Simulation summary

SevenNet-0 (machine-learned potential) gives a neutral Rh-on-Mn antisite in RhIrMnHf (F-43m) (32-atom host supercell, chemical potentials taken from the elemental phases) a formation enthalpy of -0.1 eV.
vdW-DF2 predicts that Nb substituting for Si in wadsleyite (Mg2SiO4) (Imma) (1 in 4) has a theoretical largest gap near E_F of 3.597 eV and a theoretical gap between the highest occupied and lowest unoccupied levels of 0.371 eV. Measurements on undoped Mg2SiO4 (forsterite, Pnma) find a band gap of 8.7 eV (300 K, normal-incidence specular reflectance).
DFT (PBEsol) predicts that CuScBaSe3 (P2_1/m) has a theoretical bandgap energy of 0.3 eV.
r2SCAN meta-GGA predicts that Al3Fe4Ta (P4/mmm) has a DOS within ~0.2 eV of E_F of 0.615 states/eV per atom, a near-E_F spin polarization of -29.68 % and a maximum site-projected spin moment of 2.032 μB.
DFT (PBEsol) predicts that AgSeF5 (Cc) has an orientationally averaged electronic relative permittivity ε_r,∞ of 2.715 and an isotropically averaged refractive index n(λ → ∞) of 1.648.
HSE06 hybrid DFT gives CdGePAs (I2_12_12_1) a volume per atom of 24 A^3/atom.
DFT (PBEsol) predicts that Sc3Pd2 (R-3) has a DOS within ~0.4 eV of E_F of 1.097 states/eV per atom.
r2SCAN meta-GGA predicts that ordered Cd0.5Zn0.5S0.8Se0.2 (Cm) has a lattice parameter a of 28.94 Å, a unit cell dimension b of 3.988 Å and a c of 8.033 Å.